Calculations on MgCu₅Zn₂ in No. 123 with DFT-r2SCAN yield an absorptive part of the interband relative permittivity at 3 eV of 9.6 and an absorptive part of the interband relative permittivity at 5 eV of 5.5.

Calculations on MgNi₂Si in No. 62 with DFT-r2SCAN yield an absorptive part of the interband relative permittivity at 0.5 eV of 72, an absorptive part of the interband relative permittivity at 0.75 eV of 53, an absorptive part of the interband relative permittivity at 1 eV of 32, an absorptive part of the interband relative permittivity at 1.25 eV of 29, an absorptive part of the interband relative permittivity at 1.5 eV of 23 and an absorptive part of the interband relative permittivity at 2 eV of 15.

With DFT-r2SCAN, we obtain for Sc₃Ni₂Al₇ in No. 166 an absorptive part of the interband relative permittivity at 3 eV of 16 and an absorptive part of the interband relative permittivity at 5 eV of 9.6.

Calculations on LaCoSiN in No. 129 with DFT-r2SCAN yield an absorptive part of the interband relative permittivity at 3 eV of 11 and an absorptive part of the interband relative permittivity at 5 eV of 5.7.